Calculated properties

DFT (LDA) run on Ca2La4Sn2CN (space group No. 139) (remark: doubtful: the cell and its end members may not have kept one structure) finished: enthalpy of mixing ΔH_mix from the P4/mmm end members CaLa2SnN and CaLa2SnC = -3.293 meV per atom